First-principles data

When a free-standing 2D crystal of PbCl2 is calculated with optB88-vdW, the harmonic mean of the directional hole effective masses is 1.987 m₀ and the average in-plane Young's modulus of the sheet is 15.71 N/m. When AlGa3N4 (space group Amm2, #38) (+2% uniaxial strain along [010]) is calculated with PBEsol, the harmonic mean of the directional hole effective masses is 0.439 m₀, the E(ε) − E(0) is 3.740 meV per atom and the stress along the uniaxial loading direction (positive for tension) is 5.443 GPa.